Calculated properties

Within GAM, Ga2AlAs3(10-10) [P31m] (12.0 Å thin film) is found to have an E_vac − E_CBM of 3.7 eV.
Ge [C2/m] was studied in PBEsol+D3(BJ), where its N(E) within ~0.4 eV of EF equals 0.463 states/eV per atom.